When carbon replacing nitrogen (CN) (site 4 of 4) in GaAl₅N₆ in R3 (16.7% C substitution) is calculated with PBEsol+D3(BJ), the total magnetic moment per cell is 0.987 μ_B and the largest local magnetic moment (spin contribution) is 0.188 μ_B. We ran r²SCAN on silicon replacing aluminum (SiAl) (7-fold site) in EuGaAl₂As in P3m1 (substitution level 1/12) and found that its total magnetic moment per cell is 42.34 μ_B and its largest local magnetic moment (spin contribution) is 6.815 μ_B. We ran r²SCAN+D3(BJ) on phosphorus replacing selenium (PSe) (site 4 of 4) in InGa₃Se₄ in P3m1 (substitution level 1/16) (remark: doubtful: the moment doesn't fit the electron count, so bands are partly filled on this k-mesh) and found that its total magnetic moment per cell is 0.556 μ_B and its largest local magnetic moment (spin contribution) is 0.071 μ_B. When N substituting for O in La2YAlO6 in R-3 (8.33% N) is calculated with GGA-PBE, the total magnetic moment per cell is 1 μ_B and the largest local magnetic moment (spin contribution) is 0.573 μ_B. When a neutral silicon monovacancy (VSi) (site 2 of 2) in GeSi₅N₈ in I4̄ (28 atoms per supercell) is calculated with DFT-LDA, the total magnetic moment per cell is 4 μ_B and the largest local magnetic moment (spin contribution) is 0.541 μ_B. We ran GGA-PBE on In substituting for Si (site 7 of 8) in 24R-SiC in R3m (12.5% In) (remark: doubtful) and found that its total magnetic moment per cell is 0.210 μ_B and its largest local magnetic moment (spin contribution) is 0.104 μ_B. We ran GGA-PBEsol on a neutral fluorine monovacancy (VF) in Mg₃NF₃ in Pm3̄m (28 atoms per supercell) and found that its total magnetic moment per cell is 1 μ_B and its largest local magnetic moment (spin contribution) is 0.038 μ_B. We ran GGA-PBEsol on a neutral cadmium monovacancy (VCd) in MgCdF₄ in Cmmm (+1.5% biaxial strain in the (010) plane ({110} in the parent tetragonal cell), 24-atom supercell) (remark: doubtful) and found that its total magnetic moment per cell is 2 μ_B and its largest local magnetic moment (spin contribution) is 0.353 μ_B.